First-principles data

Task: estimate the MS2 result for fluorite-type silica (remark: doubtful: it includes the strain energy of another functional's geometry).
Answer: structural energy difference relative to the P1 form 1199 meV/atom

Q: What does PET-MAD-S 1.6 (machine-learned potential) give for aluminum antimonide (AlSb) (#205)?
A: The structural energy difference relative to the P1 form is -248.8 meV/atom.